Computed values

ωB97X-D3(BJ) gives the TS of the protolysis Si(OCH3)4(g) + CH3CH2OH(g) → Si(OCH2CH3)(OCH3)3(g) + CH3OH(g) (reaction path with spin multiplicity 1) an imaginary frequency ν‡ (absolute value) of 827 cm-1 and a Hirshfeld charge of the first reactant fragment of -0.15 e.

ωB97X-D3(BJ) predicts that the TS of the protolysis BF(CH3)2(g) + HF(g) → BF2CH3(g) + CH4(g) (reaction path with spin multiplicity 1) has an imaginary frequency ν‡ (absolute value) of 1153 cm-1, a r_B–H (extra reactant–reactant bond) of 1.49 Å, a MBO of the extra B–H bond between the two reactants of 0.15 and a Hirshfeld charge of the first reactant fragment of -0.01 e.

ωB97X-D3(BJ) gives the transition state of the gas-phase silylation ZrF4 + SiH2Cl2 → Zr(SiHCl2)F3 + HF (singlet path) an imaginary frequency ν‡ (absolute value) of 235 cm-1, a r_Zr–Cl (extra reactant–reactant bond) of 2.74 Å, a MBO of the extra Zr–Cl bond between the two reactants of 0.34 and a Hirshfeld charge of the first reactant fragment of -0.13 e.

B3LYP-D4/C-PCM gives the first transition state in the aqueous cleavage of the Ti-O bond of TiF3-OTi(OH)3 (a cluster model of TiO2) by HF2⁻ (3 further explicit waters, etchant at 1 mol/L, a path on which the metal first binds the new group; at this point: Ti-F forms and H transfer) an imaginary frequency (absolute value) of 90 cm-1, a forming Ti–F bond distance of 2.845 Å and an angle between the incoming and leaving groups at the reaction center of 73 deg.

ωB97X-D3(BJ) gives the TS of the protolysis Ta(CH3O)2I3(g) + CH3OH(g) → Ta(CH3O)3I2(g) + HI(g) (reaction path with spin multiplicity 1) an imaginary frequency ν‡ (absolute value) of 40 cm-1 and a Hirshfeld charge of the first reactant fragment of -0.09 e.

B3LYP-D4/C-PCM gives the second transition state in the aqueous cleavage of the Y-O bond of Y(OH)F(H2O)-OY(OH)2(H2O) (a cluster model of Y2O3) by H2O2 (keeping its O-O bond) (3 further explicit waters, etchant at 1 mol/L, a path on which the metal first binds the new group; at this point: Y-O breaks) an imaginary frequency (absolute value) of 62 cm-1.

ωB97X-D3(BJ) gives the saddle point for the gas-phase MoO2I2 + TiCl4 → MoO2ClI + TiCl3I ligand-exchange reaction (step 2 of the 2-step singlet mechanism) an imaginary frequency ν‡ (absolute value) of 60 cm-1 and a Hirshfeld charge of the first reactant fragment of 0.11 e.

ωB97X-D3(BJ) gives the TS of the protolysis SiH2I2(g) + PH3(g) → PH2SiHI2(g) + H2(g) (reaction path with spin multiplicity 1) an imaginary frequency ν‡ (absolute value) of 1634 cm-1, a r_H–P (extra reactant–reactant bond) of 2.17 Å, a MBO of the extra H–P bond between the two reactants of 0.14 and a Hirshfeld charge of the first reactant fragment of -0.23 e.

ωB97X-D3(BJ) gives the transition state of the gas-phase ligand exchange Sc(Me-amd)Cp2 + BH3 → ScHCp2 + BH2N(C(CH3)(NCH3))(CH3) (singlet path, step 2 of 2; Me-amd: N,N'-dimethylacetamidinate) an imaginary frequency ν‡ (absolute value) of 300 cm-1 and a Hirshfeld charge of the first reactant fragment of 0.21 e.

ωB97X-D3(BJ) gives the transition state of the gas-phase silylation ScCl3 + Si2Cl6 → Sc(SiCl3)Cl2 + SiCl4 (singlet path) an imaginary frequency ν‡ (absolute value) of 99 cm-1, a d(Sc–Cl) of the shorter extra bond linking the two reactants of 2.50 Å, a Sc–Cl Mayer bond order (shorter extra bond linking the reactants) of 0.53, a d(Sc–Cl) of the longer extra bond linking the two reactants of 2.59 Å, a Mayer BO (Sc-Cl, longer additional reactant–reactant bond) of 0.40 and a r_Sc–Si (extra reactant–reactant bond) of 3.12 Å.

ωB97X-D3(BJ) predicts that the transition state of the gas-phase protolysis Ni(EtCp)2 + N2H4 → Ni(NH2NH)(EtCp) + EtCpH (triplet path; EtCpH: 1-ethylcyclopentadiene) has an imaginary frequency ν‡ (absolute value) of 573 cm-1, a Hirshfeld charge of the first reactant fragment of 0.09 e and a net unpaired spin population on the atoms from the first reactant of 1.89.

ωB97X-D3(BJ) predicts that the transition state of the gas-phase reaction RuCp2 + Si(NH2)(OSiH3)3 → Ru(NH2)Cp + Si(OSiH3)3(cyclo[CHCHCHCHCH]) (singlet path, step 2 of 2; second reactant: a molecular model of an amino group on oxide; surface modeled: silicon oxynitride) (remark: another of the model's groups binds in the highest saddle, which may lie too low) has an imaginary frequency ν‡ (absolute value) of 66 cm-1, a r_Ru–O (extra reactant–reactant bond) of 2.28 Å, a MBO of the extra Ru–O bond between the two reactants of 0.21 and a Hirshfeld charge of the first reactant fragment of 0.26 e.

ωB97X-D3(BJ) gives the TS of the protolysis SiF(OCH3)3(g) + HF(g) → SiF2(OCH3)2(g) + CH3OH(g) (reaction path with spin multiplicity 1) an imaginary frequency ν‡ (absolute value) of 526 cm-1 and a Hirshfeld charge of the first reactant fragment of 0.08 e.

ωB97X-D3(BJ) gives the transition state of the gas-phase abstraction Ir(acac)3 + H → Ir(CH3C(O)CHC(CH2)O)(acac)2 + H2 (doublet path; acac: acetylacetonate) an imaginary frequency ν‡ (absolute value) of 1483 cm-1, a Hirshfeld charge of the first reactant fragment of 0.01 e and a net unpaired spin population on the atoms from the first reactant of 0.55.

ωB97X-D3(BJ) predicts that the TS of the protolysis Sn(CH3)(OH)3(g) + H2O(g) → Sn(OH)4(g) + CH4(g) (reaction path with spin multiplicity 1) has an imaginary frequency ν‡ (absolute value) of 1448 cm-1 and a Hirshfeld charge of the first reactant fragment of 0.04 e.

ωB97X-D3(BJ) predicts that the gas-phase oxidative-addition TS for Rh(CH2CHCH2)(CO)2 + SiHCl3 → RhH(CH2CHCH2)(SiCl3)(CO)2 (reaction path with spin multiplicity 1) has an imaginary frequency ν‡ (absolute value) of 54 cm-1 and a Hirshfeld charge of the first reactant fragment of 0.06 e.

ωB97X-D3(BJ) gives the transition state of the gas-phase oxidative addition Ru(acac)2(CO) + N2H4 → Ru(acac)2(NH2)2(CO) (singlet path, step 2 of 2; acac: acetylacetonate) (remark: spin-contaminated) an imaginary frequency ν‡ (absolute value) of 669 cm-1, a Hirshfeld charge of the first reactant fragment of -0.11 e and a first-reactant net spin population, absolute value of 0.48.

ωB97X-D3(BJ) gives the transition state of the gas-phase silylation ScCp2Cl + SiH4 → Sc(SiH3)CpCl + CpH (singlet path) an imaginary frequency ν‡ (absolute value) of 176 cm-1, a r_Sc–H (extra reactant–reactant bond) of 2.07 Å, a MBO of the extra Sc–H bond between the two reactants of 0.13 and a Hirshfeld charge of the first reactant fragment of 0.15 e.

ωB97X-D3(BJ) predicts that the TS of the protolysis RhF6(g) + CH3OH(g) → Rh(CH3O)F5(g) + HF(g) (on the doublet potential energy surface) (remark: spin-contaminated) has an imaginary frequency ν‡ (absolute value) of 183 cm-1, a Hirshfeld charge of the first reactant fragment of -0.41 e and a net unpaired spin population on the atoms from the first reactant of -0.05.

ωB97X-D3(BJ) predicts that the gas-phase oxidative-addition TS for Ru(CH2CHCHCH2)(CO)2 + H2O → RuH(CH2CHCHCH2)(OH)(CO)2 (reaction path with spin multiplicity 1) has an imaginary frequency ν‡ (absolute value) of 1100 cm-1 and a Hirshfeld charge of the first reactant fragment of 0.22 e.

ωB97X-D3(BJ) predicts that the transition state of the gas-phase ligand exchange InF3 + SiCl(CH3)3 → InClF2 + SiF(CH3)3 (singlet path) has an imaginary frequency ν‡ (absolute value) of 163 cm-1 and a Hirshfeld charge of the first reactant fragment of -0.14 e.

ωB97X-D3(BJ) predicts that the TS of the protolysis Al(CH3)(OH)2(g) + H2O(g) → Al(OH)3(g) + CH4(g) (reaction path with spin multiplicity 1) has an imaginary frequency ν‡ (absolute value) of 1262 cm-1, a r_Al–H (extra reactant–reactant bond) of 1.80 Å, a MBO of the extra Al–H bond between the two reactants of 0.14 and a Hirshfeld charge of the first reactant fragment of -0.04 e.

ωB97X-D3(BJ) gives the transition state of the gas-phase abstraction Rh(MeCp)(chd) + NH2 → Rh(cyclo[C(CH2)CHCHCHCH])(chd) + NH3 (doublet path; chd: 1,3-cyclohexadiene) an imaginary frequency ν‡ (absolute value) of 1731 cm-1, a Hirshfeld charge of the first reactant fragment of 0.07 e and a net unpaired spin population on the atoms from the first reactant of 0.44.

ωB97X-D3(BJ) predicts that the transition state of the gas-phase reaction RuCp2 + Si(NH2)4 → Ru(NH2)Cp + Si(NH2)3(cyclo[CHCHCHCHCH]) (singlet path, step 1 of 2; second reactant: a molecular model of an amino group; surface modeled: silicon nitride) has an imaginary frequency ν‡ (absolute value) of 94 cm-1.

ωB97X-D3(BJ) predicts that the transition state of the gas-phase ligand exchange Ru(CH2CHCH2)2(cod) + AlCl3 → Ru(CH2CHCH2)(cod)Cl + Al(CH2CHCH2)Cl2 (singlet path, step 1 of 2; cod: 1,5-cyclooctadiene) has an imaginary frequency ν‡ (absolute value) of 86 cm-1 and a Hirshfeld charge of the first reactant fragment of 0.42 e.

ωB97X-D3(BJ) predicts that the TS of the protolysis HfI4(g) + CH3CH2OH(g) → Hf(CH3CH2O)I3(g) + HI(g) (reaction path with spin multiplicity 1) has an imaginary frequency ν‡ (absolute value) of 556 cm-1 and a Hirshfeld charge of the first reactant fragment of -0.01 e.

ωB97X-D3(BJ) predicts that the transition state of the gas-phase ligand exchange CoCp2 + Al(CH3)3 → Co(CH3)Cp + Al(CH3)2Cp (doublet path, step 1 of 2) (remark: spin-contaminated) has an imaginary frequency ν‡ (absolute value) of 153 cm-1, a Hirshfeld charge of the first reactant fragment of 0.23 e and a net unpaired spin population on the atoms from the first reactant of 0.98.

ωB97X-D3(BJ) gives the transition state of the gas-phase reaction RuCp2 + Si(OCH3)(OSiH3)3 → Ru(CH3O)Cp + Si(OSiH3)3(cyclo[CHCHCHCHCH]) (singlet path, step 1 of 2; second reactant: a molecular model of a methoxy group; surface modeled: silica) (remark: another of the model's groups binds in the highest saddle, which may lie too low) an imaginary frequency ν‡ (absolute value) of 88 cm-1 and a Hirshfeld charge of the first reactant fragment of 0.26 e.

ωB97X-D3(BJ) gives the transition state of the gas-phase ligand exchange NbH3Cl2 + SiH4 → NbH4Cl + SiH3Cl (singlet path) an imaginary frequency ν‡ (absolute value) of 286 cm-1, a r_Nb–Si (extra reactant–reactant bond) of 2.65 Å, a MBO of the extra Nb–Si bond between the two reactants of 0.44, a r_Nb–H (extra reactant–reactant bond) of 2.08 Å, a MBO of the extra Nb–H bond between the two reactants of 0.21 and a Hirshfeld charge of the first reactant fragment of -0.10 e.

ωB97X-D3(BJ) predicts that the transition state of the gas-phase protolysis Hf(N(CH3)2)3Cp + N2H4 → Hf(N(CH3)2)3(NH2NH) + CpH (reaction path with spin multiplicity 1) has an imaginary frequency ν‡ (absolute value) of 1099 cm-1 and a Hirshfeld charge of the first reactant fragment of -0.12 e.

ωB97X-D3(BJ) predicts that the transition state of the gas-phase oxidative addition Ir(hfac)(CO)2 + SiH4 → IrH(SiH3)(hfac)(CO)2 (singlet path; hfac: hexafluoroacetylacetonate) has an imaginary frequency ν‡ (absolute value) of 165 cm-1 and a Hirshfeld charge of the first reactant fragment of -0.02 e.